Simulation summary

According to LAK on r2SCAN geometries, a Zn atom (bonded to 4 O; 3.75 Å from the defect) at interstitial H (charge -1; as a hydroxyl; nearest metals Ga at 2.6 Å, Ga at 2.7 Å, Zn at 2.8 Å, In at 2.9 Å and In at 3.0 Å) in a-InGaZnO₄ (low density, 5.53 g/cc) (remark: such values missed their lab check; a learned potential made the glass; metals trap two of the electrons, and in HSE06 such forms are almost never as stable as charge +1; includes a lasting rearrangement of the glass) has a ⁶⁷Zn NQCC (C_Q) of 46.0 MHz.